We ran DFT-HSE06 on Ta on the C site (Ta_C) in 4H-SiC (4H phase, Ta displaced from the quasi-cubic C site on relaxation, +2 charge state with 1 unpaired spin) (remark: from a small supercell, whose images affect the defect strongly) and found that its on-site force constant of Ta along the softest direction is 16.3 eV/Å², its middle eigenvalue of the on-site force-constant matrix of Ta is 23.9 eV/Å² and its on-site IFC of Ta (stiffest axis) is 36.0 eV/Å².